Within HISS + one-dimensional multiphonon theory with HSE06 coupling, Li on Zn's site next to interstitial F in InGaZnO4 (space group P2/m) (with its cations ordered, net spin 1 μB at charge -1 and 0 μB at charge -2) (remark: the pair isn't bound at some charges; such values missed their lab check badly, and real capture can be far faster) is found to have a direct multiphonon electron capture cross-section at 300 K, charge state -1 of 2.5e-17 cm².
Within DD-r2SCAN + one-dimensional multiphonon theory with HSE06 coupling, a vacancy on the oxygen sublattice paired with an indium-on-zinc substitution in wurtzite ZnO (spin state with total moment 1 μB for defect charge +2 and 0 μB for defect charge +1) (remark: one charge is never the lowest (negative U); the pair isn't bound at some charges; other routes probably dominate; such values missed their lab check badly, and real capture can be far faster) is found to have a direct multiphonon electron capture cross-section at 300 K, charge state +2 of 4.1e-18 cm².